Computed values

compound	symmetry	functional	result
ScPt2Si	Cmcm	r2SCAN	C44 63.2 GPa; C55 91.5 GPa; C66 96.7 GPa
BaMgBiH	P3m1	r2SCAN+rVV10	C11 83.7 GPa; C12 27.0 GPa; C13 18.1 GPa; C33 40.3 GPa; C44 28.5 GPa; C14 -10.0 GPa
BaCaLaBiO₆	P1̄	r2SCAN	C44 39.8 GPa; C55 42.5 GPa; C66 61.7 GPa; C14 9.7 GPa; C15 -5.9 GPa; C16 16.3 GPa
Hf8RuTe6	Pmmn	r2SCAN	C11 114 GPa; C12 51.7 GPa; C13 24.1 GPa; C22 136 GPa; C23 37.8 GPa; C33 116 GPa
HfPd6Ge	Cmmm	r2SCAN	C44 74.8 GPa; C55 100 GPa; C66 87.7 GPa
Cs₂KCoF₆	Immm	r2SCAN+U	C11 66.1 GPa; C12 34.3 GPa; C13 21.9 GPa; C22 65.3 GPa; C23 21.7 GPa; C33 77.9 GPa
Pd8P2Te	C2/m	r2SCAN	C44 35.9 GPa; C55 23.0 GPa; C66 60.0 GPa; C15 -13.6 GPa; C25 15.2 GPa; C35 1.6 GPa
PbMg₂Cl₆	P3̄1m	r2SCAN+rVV10	C11 68.8 GPa; C12 33.5 GPa; C13 30.3 GPa; C33 49.5 GPa; C44 21.0 GPa; C15 9.0 GPa
Ca₅Cu₂Rh₂O₁₂	P1	r2SCAN	C45 9.3 GPa; C46 8.0 GPa; C56 15.2 GPa
Ca₂Rh₂In	C2/c	r2SCAN	C46 3.2 GPa
C10H16O4S2	P-1	r2SCAN+rVV10	C45 4.1 GPa; C46 0.5 GPa; C56 -0.5 GPa
Cs₃Tl₂Br₇	I4/mmm	r2SCAN+rVV10	C11 33.5 GPa; C12 13.7 GPa; C13 12.0 GPa; C33 33.4 GPa; C44 3.4 GPa; C66 5.4 GPa
Sr2Pt2Sn3	C2/m	r2SCAN	C11 91.4 GPa; C12 48.6 GPa; C13 39.7 GPa; C22 117 GPa; C23 60.6 GPa; C33 88.3 GPa
InP₄N₇	Pmn2₁	r2SCAN	C44 83.6 GPa; C55 96.7 GPa; C66 95.3 GPa
Y₃Sc₄Pt₄	Immm	r2SCAN	C11 129 GPa; C12 87.4 GPa; C13 92.8 GPa; C22 112 GPa; C23 80.3 GPa; C33 141 GPa
BiRhO₃	Cmcm	r2SCAN	C44 84.8 GPa; C55 68.0 GPa; C66 30.1 GPa